Computed values

[r2SCAN] Li5Pt2H10 (space group P4/m, no. 83): net magnetization = 0.00 Bohr magnetons per atom
[r2SCAN] Ca3Sn5 (space group P-62m): formation enthalpy = -0.54 eV/atom
[PBE] Rh2VGa (space group Fm-3m, no. 225): ρ = 9.69 g/cm^3, ΔE vs. competing phases = 46 meV per atom, E_coh per atom = 5.35 eV/atom, density of states at the Fermi level = 1.49 per eV per atom
[an optimally tuned hybrid with spin-orbit coupling] RbSb (space group P212121, no. 19): calculated band gap = 1.40 eV [experimental value: band gap = 0.88 eV]
[r2SCAN] CaMg6Pt3 (space group P-6m2, no. 187): calculated band gap = 0.00 eV
[r2SCAN+D4] LiOH·2H2O (space group P1): calculated minimum direct band gap = 5.25 eV
[r2SCAN] ScMgNi2H6 (space group Amm2, no. 38): formation enthalpy = -0.34 eV/atom
[r2SCAN+rVV10] Cs2Si2O3S2 (space group Cmc21, no. 36): net magnetization = 0.00 Bohr magnetons per atom
[r2SCAN] NdMg6Pt3 (space group P-6m2, no. 187) (remark: 4f moments left out): net magnetization = 0.00 Bohr magnetons per atom
[r2SCAN] Ti2Ni5Pt (space group C2/c): average volume per atom = 12.1 Å3/atom
[r2SCAN] Ti7SnH2 (space group Fm-3m, no. 225): formation enthalpy = -0.26 eV/atom
[r2SCAN] YCo2B6 (space group Cmmm, no. 65): G = 160 GPa, tensile modulus = 388 GPa